DFT results

crystal & space group & method & result \\
\hline
Au$_{2}$B$_{2}$SeS$_{3}$ & C2 & r2SCAN shifted to the HSE06 gap & refractive index at 589 nm (at 57° from a) 3.06; refractive index at 589 nm (along b) 3.24; refractive index at 589 nm (at 24° from c) 3.44 \\
KAcSiS4 & P21/m & r2SCAN+rVV10 shifted to the HSE06 gap & refractive index at 589 nm (at 30° from c) 2.16; refractive index at 589 nm (along b) 2.19; refractive index at 589 nm (at 12° from a) 2.23 \\
AsS$_{2}$ & P2$_{1}$ & r2SCAN+rVV10 shifted to the HSE06 gap & refractive index at 589 nm (perpendicular to the bc plane) 3.07; refractive index at 589 nm (along b) 3.11; refractive index at 589 nm (along c) 3.18 \\
Y$_{3}$InS$_{6}$ & Pnnm & r2SCAN shifted to the HSE06 gap & refractive index at 589 nm (along a) 2.82; refractive index at 589 nm (along b) 2.95; refractive index at 589 nm (along c) 2.84 \\